First-principles data

formula, space group, method, modulus of rigidity [GPa], Young's modulus of elasticity [GPa]
rhombohedral Sc8VN6, R-3, r2SCAN+rVV10, 75, 189